First-principles data

Q: What does SevenNet-0 (machine-learned potential) give for chlorine substituting for selenium (ClSe) in chalcopyrite copper indium diselenide (1 out of 16)?
A: The substitution energy is -0.1 eV.

Task: estimate the PET-OMat-S (machine-learned potential) result for Ga substituting for Zn in Zr3Pd3Zn2Al (Cm) (1 in 12).
Answer: substitution energy -0.5 eV

Q: What does DFT-r2SCAN give for ruthenium substituting for iron (RuFe) (site 1 of 2) in orthorhombic iron disilicide (1 out of 8)?
A: The substitution energy is -0.6 eV.

Q: What does DFT-PBEsol give for indium substituting for zinc (InZn) in Sc$_{2}$TiZnN (P2/m) (1 out of 6)?
A: The substitution energy is -0.7 eV.

Q: What does DFT-HSE06 give for gallium substituting for silicon (GaSi) (9-fold site) in Zr$_{5}$Si$_{3}$ (Fmmm) (1 out of 12)?
A: The substitution energy is 1.0 eV.

Task: estimate the PET-MAD-S 1.6 (machine-learned potential) result for indium substituting for gold (InAu) in CaAuZn$_{3}$ (C2/c) (1 out of 6) (remark: doubtful: it relaxed to a cell whose proportions differ from the given one's by over 8%).
Answer: substitution energy 0.7 eV

Q: What does rev-vdW-DF2 give for Au substituting for Ni in Mg2Ni3B (R-3m) (1 in 12) (remark: doubtful: it includes the strain energy of another functional's geometry)?
A: The substitution energy is 0.3 eV.

Task: estimate the SCAN+rVV10 result for gallium substituting for tellurium (GaTe) in a sheet of TeSe$_{2}$ (1 out of 16) (remark: doubtful: it includes the strain energy of another functional's geometry).
Answer: substitution energy -0.6 eV